First-principles data

Co6NiAgCu4 (Cm) by r2SCAN meta-GGA → volume per atom 11.6 Å³/atom
AgSn4 (P4/nbm) by DFT (PBEsol) → volume per atom 25.0 Å³/atom